compound & symmetry & case & theory & remark & result \\
\hline
tetragonal scheelite BiVO4 & I41/a & - & DFT-LDA & - & formation energy per atom -2.30 eV atom⁻¹ \\
Rb2HgC4N4 & I41/amd & neutral C-on-N antisite, 44-atom cell & DD-r2SCANH & - & calculated ε(lowest unoccupied) − ε(highest occupied) 5.612 eV; total spin moment per cell 1 μB; maximum local spin moment 0.177 μB \\
copper iridium sulfide CuIrS2 & P2/m & (1 0 0) face, 17.7 Å film & HSE06 hybrid DFT & - & valence band maximum below the vacuum level 4.22 eV \\
Hf3TiS8 & P2 & Sn substituting for Hf (site 2 of 3), 1 in 6 & HSE06 hybrid DFT & doubtful: it includes the strain energy of another functional's geometry & ΔE_sub 4.28 eV \\
intermetallic Ti2Al3 & I4/mmm & (1 0 0) face, 7.0 Å film & r2SCAN meta-GGA & - & electronic density of states near the Fermi level (within about 0.2 eV) 0.649 states/eV per atom \\
HgSbTeI & Cm & substitutional Al on the Hg site, 1 in 6 & HSE06 hybrid DFT & doubtful: it includes the strain energy of another functional's geometry & ΔE_sub 0.37 eV \\
Nb3Sb2Te5 & I-43m & Sn substituting for Sb, 1 in 8 & r2SCAN meta-GGA & - & ΔE_sub 0.76 eV \\
CuPt-type PdAg & - & neutral Pd vacancy, 32-atom cell, Pd-rich & SG4 & doubtful: it includes the strain energy of another functional's geometry & formation energy 1.77 eV \\
intermetallic NbMoCr4 & F-43m & substitutional W on the Mo site, 1 in 4 & r2SCAN meta-GGA & - & electronic density of states near the Fermi level (within about 0.4 eV) 1.196 states/eV per atom \\
nickel hafnium germanide Ni6HfGe4 & P-6m2 & neutral Ni vacancy (11-fold site), 33-atom cell & GGA-PBEsol & - & electronic density of states near the Fermi level (within about 0.4 eV) 0.520 states/eV per atom \\
intermetallic Hf6Fe5Ni & C2/m & substitutional Os on the Fe site (site 2 of 3), 1 in 10 & HSE06 hybrid DFT & - & electronic density of states near the Fermi level (within about 0.4 eV) 0.357 states/eV per atom \\
Ga2BP3 & P3m1 & - & TM & - & hole effective mass (harmonic mean over directions) 0.253 m₀ \\
intermetallic Ta2AuAl & P4mm & (1 1 0) face, 10.1 Å film & EAM (force field) & - & E_surf 1.33 J/m² \\
Ba2AsH & P4/nmm & - & RS-DDH & - & calculated band-gap energy 1.26 eV \\
Sr4Li3AgTe4F4 & I-42m & - & PET-MAD-S 1.6 (machine-learned potential) & - & shear modulus (VRH average) 24.94 GPa; VRH Young's modulus 63.14 GPa; max. Γ phonon freq. (computed cell) 365.7 cm⁻¹; excess enthalpy over a mechanical mixture of P4/nmm SrLiTeF and P4/nmm SrAgTeF 0.726 meV/atom; ν_VRH 0.266; longitudinal acoustic velocity (polycrystalline average) 3.970 km s⁻¹ \\
YAlCO & P63mc & substitutional Si on the C site, 1 in 8 & r2SCAN meta-GGA & - & ΔE_sub 1.67 eV \\
intermetallic WIr3 & Pm-3m & neutral antisite Ir on the W sublattice, 32-atom cell & DFT-LDA & - & electronic density of states near the Fermi level (within about 0.4 eV) 0.749 states/eV per atom \\
intermetallic FePtCu2 & P4mm & (1 1 0) face, 5.7 Å film & GGA-PBEsol & - & E_surf 2.14 J/m² \\
Si7C3 & Cm & substitutional Sb on the Si site (site 4 of 7), 1 in 21 & GFN1-xTB (tight binding) & - & electronic density of states near the Fermi level (within about 0.4 eV) 0.141 states/eV per atom \\
gold oxide AuO & C2/c & neutral Au vacancy (next to 2 O), 32-atom cell, O-rich & GGA-PBEsol & - & formation energy 0.28 eV \\
InSbSe & Pm & - & rVV10 & - & electron band mass 0.58 m₀ \\
cobalt nickel germanide CoNi7Ge4 & Pm & substitutional Cu on the Ni site (site 2 of 7), 1 in 14 & GGA-PBEsol & - & ΔE_sub 0.72 eV \\
RhCu3Al6 & P3m1 & Ga substituting for Al (site 1 of 6), 1 in 18 & GGA-PBEsol & - & electronic density of states near the Fermi level (within about 0.4 eV) 0.196 states/eV per atom \\
iron cobalt germanide Fe2CoGe & F-43m & - & GGA-PBEsol & - & electronic density of states near the Fermi level (within about 0.4 eV) 0.648 states/eV per atom; spin polarization ratio near the Fermi energy -3.07 %; shear modulus (VRH average) 86.08 GPa; VRH Young's modulus 229.1 GPa; elastic constant C11 283.7 GPa; elastic constant C12 197.0 GPa \\